DFT results

## wurtzite AlN in P63mc, Sr on Al's site, net spin 2 μB at charge +1 and 1 μB at charge 0
DD-r2SCAN results
trap level E_t − E_v (0/+1): 1.28 eV
trap depth E_c − E_t (0/+1): 5.37 eV

## β-gallium oxide, Fe atom occupying a Ga lattice site next to a Sn atom occupying a Ga lattice site, minimum-energy configuration at every charge state
DD-r2SCAN results
remark: not checked against measurements
trap level E_t − E_v (0/+1): 4.20 eV
pressure dependence of the (+1/0) level above E_V, d(E_T − E_V)/dP: 16 meV/GPa
pressure coefficient of E_C − ε(+1/0): 28 meV/GPa

## HfZrO4 in P-1, Re on Zr's site, an ordered alloy
DD-RSH-CAM results
remark: spin-orbit coupling matters here, and is left out; less sure for a partly filled d or f shell
trap level E_t − E_v (+2/+3): 1.76 eV
trap depth E_c − E_t (+2/+3): 4.77 eV
trap level E_t − E_v (+1/+2): 2.32 eV
trap depth E_c − E_t (+1/+2): 4.20 eV
trap level E_t − E_v (0/+1): 3.36 eV
trap depth E_c − E_t (0/+1): 3.17 eV

## OH on Se's site in free-standing monolayer GeSe (puckered)
r2SCAN+rVV10 results
remark: one charge is never the lowest in HSE06 (negative U); such values missed their lab check
trap level E_t − E_v (0/+1): 0.64 eV
trap depth E_c − E_t (0/+1): 0.97 eV
ε(+1/0) − E_vac: -4.35 eV
trap level E_t − E_v (-1/0): 0.60 eV
trap depth E_c − E_t (-1/0): 1.01 eV
ε(0/-1) − E_vac: -4.39 eV

## AlSb in F-43m, Bi on Al's site
r2SCAN+rVV10 with HSE06 band edges results
remark: spin-orbit coupling matters here, and is left out
trap level E_t − E_v (0/+1): 0.73 eV
trap depth E_c − E_t (0/+1): 1.03 eV

## gallium arsenide, Mg atom occupying a Ga lattice site next to an O atom occupying an As lattice site, minimum-energy configuration at every charge state
HSE06 results
trap level E_t − E_v (-1/0): 1.23 eV
pressure dependence of the (0/-1) level above E_V, d(E_T − E_V)/dP: -15 meV/GPa
pressure coefficient of E_C − ε(0/-1): 133 meV/GPa

## alpha-alumina in R-3c, no. 167, Ta interstitial defect, total magnetic moment 2 μB for q = -1 and 1 μB for q = -2, metastable configuration at q = -1
HSE06 results
remark: one charge is never the lowest (negative U)
trap level E_t − E_v (-2/-1): 6.01 eV
trap depth E_c − E_t (-2/-1): 2.11 eV

## diamond cubic Si in Fd-3m, Au on Si's site next to B on Si's site, in its lowest form at each charge
DD-r2SCAN results
remark: the spin is unsure
trap level E_t − E_v (0/+1): 0.25 eV
pressure dependence of the (+1/0) level above E_V, d(E_T − E_V)/dP: -6 meV/GPa
pressure coefficient of E_C − ε(+1/0): -11 meV/GPa

## β-Si3N4 in P63/m, B on Si's site next to C on N's site, on the N site with 3 Si neighbours at a mean 1.74 Å, net spin 1 μB at charge -1 and 0 μB at charge -2, in a metastable form at charge -1
DD-r2SCAN results
remark: the pair isn't bound at some charges
trap level E_t − E_v (-2/-1): 3.76 eV
trap depth E_c − E_t (-2/-1): 3.19 eV

## zircon-type hafnium silicate, F atom occupying an O lattice site, net spin moment: 0 μB for charge +1, 1 μB for charge 0
r2SCAN results
remark: one charge is never the lowest (negative U); this method missed its lab check
trap level E_t − E_v (0/+1): 5.32 eV
trap depth E_c − E_t (0/+1): 0.67 eV

## rutile titanium dioxide, Ru atom occupying a Ti lattice site, net spin moment: 1 μB for charge +3, 2 μB for charge +2
r2SCAN results
remark: depends on the cell's size; the host itself traps this carrier about as well; this method missed its lab check
trap level E_t − E_v (+2/+3): 0.07 eV
trap depth E_c − E_t (+2/+3): 2.14 eV

## an extra Mn atom in hydrogenated amorphous silicon carbonitride (SiCN:H) with 39% H, mean over cells' lowest sites
r2SCAN results
remark: not checked against measurements; the glass is a bond-switching model
trap level E_t − E_v (0/+2): 1.07 eV

## MgO in Fm-3m, C on O's site, net spin 0 μB at charge +6 and 1 μB at charge +5
HISS results
remark: it has rearranged away from the named sites; one charge is never the lowest (negative U); an unsure charge correction; this method missed its lab check
trap level E_t − E_v (+5/+6): 0.61 eV
trap depth E_c − E_t (+5/+6): 7.20 eV

## 4H-silicon carbide in P63mc, no. 186, Ga atom occupying a Si lattice site next to a vanadium atom occupying a Si lattice site, minimum-energy configuration at every charge state
HSE06 results
remark: not checked against measurements
trap level E_t − E_v (-1/0): 1.56 eV
pressure dependence of the (0/-1) level above E_V, d(E_T − E_V)/dP: 14 meV/GPa
pressure coefficient of E_C − ε(0/-1): -11 meV/GPa

## free-standing h-BN monolayer with an Fe adatom
dielectric-dependent range-separated hybrid r2SCAN results
remark: such values missed their lab check
trap level E_t − E_v (0/+1): 2.69 eV
ε(+1/0) − E_vac: -5.16 eV
trap level E_t − E_v (-1/0): 6.50 eV
ε(0/-1) − E_vac: -1.35 eV